trigonal titanium molybdenum silicide (Ti₃MoSi₂) (P-3m1)
functional: PET-OMat-S (machine-learned potential)
lowest optical phonon at the zone centre (negative if imaginary): 152.4 cm⁻¹

Fe4Pd4Co5 (I4/m)
functional: PET-OMat-S (machine-learned potential)
lowest optical phonon at the zone centre (negative if imaginary): 81.92 cm⁻¹

tetragonal Ag₂PdAuSn₂ intermetallic (P4/nmm)
functional: PET-OMat-S (machine-learned potential)
lowest optical phonon at the zone centre (negative if imaginary): 16.19 cm⁻¹

monoclinic C₁₆H₆Cl₂N₄ (P2₁/c), under 1 GPa
functional: PET-OMAD-S+D3(BJ) (machine-learned potential)
lowest optical phonon at the zone centre (negative if imaginary): 21.68 cm⁻¹